First-principles data

Calculations on an Ir_C center in diamond (carbon) (q = -1) with DFT (PBEsol) (remark: from a small supercell, whose images affect the defect strongly; the force constants are rough) yield an on-site force constant of Ir along the softest direction of 52.6 eV/Å², an Ir self-force constant in the principal direction of intermediate stiffness of 52.6 eV/Å² and an on-site force constant of Ir along the stiffest direction of 63.1 eV/Å².